First-principles data

## Sr2In3N2 [I4/mmm]
DFT-r2SCAN results
formation energy: -0.47 eV/atom

## Zn5Te3Se2 [C2]
r2SCAN+rVV10 results
volume: 25.7 Å³/atom

## orthorhombic Li2CrO3 [Fddd, No. 70]
r2SCAN+U results
density: 3.78 g/cm³
energy above competing phases: 18 meV/atom

## orthorhombic BeScON [Pca2_1, No. 29]
r2SCANh results
magnetic moment: 0.00 μB/atom

## rhombohedral AcAgS2 [R-3m, No. 166]
DFT-HSE06 results
calculated band gap: 3.84 eV

## trigonal Ti6Mn6Co3Ga2Si [P-3m1, No. 164], double counting: fixed, bands: pbesol, kelvin: 600
PBEsol+DMFT at 600 K with a fixed double counting, paramagnetic results
paramagnet's gap by DMFT: 0.0 eV
mass enhancement by DMFT: 1.69
electronic heat capacity coefficient γ by DMFT, per formula unit: 100.4 mJ/(mol K²)
paramagnet's largest lasting local moment along one axis by DMFT: 0.83 μB
largest instantaneous local moment along one axis by DMFT: 2.20 μB

## orthorhombic Y3B [Pmma, No. 51]
DFT-r2SCAN results
remark: the magnetic order is undecided
largest atomic moment: 0.41 μB
magnetisation: 0.16 T
size of the spin polarisation at Fermi level: 1 %
lead of parallel spins over the best other order: 2 meV per magnetic atom

## rhombohedral Zn2AuInO4 [R-3m, No. 166]
DFT-r2SCAN results
magnetic moment: 0.00 μB/atom